formula; symmetry; case; functional; remark; result
Cs2LiAgBr3Cl; P4mm; -; r2SCAN meta-GGA; -; volume 34.1 Å³/atom
Ti4CoBi2; C2/c; neutral Bi vacancy, 28-atom cell, from the pure elements; BEEF-vdW; doubtful: it includes the strain energy of another functional's geometry; formation energy 2.73 eV
WRh4Pt4; I4/mmm; -; optPBE-vdW; -; density of states within about 0.2 eV of the Fermi level 0.973 states/eV per atom
VW3S7Te; P3m1; neutral S vacancy defect (site 4 of 7), 36-atom cell, from the pure elements; MS0; doubtful: it includes the strain energy of another functional's geometry; formation energy 3.22 eV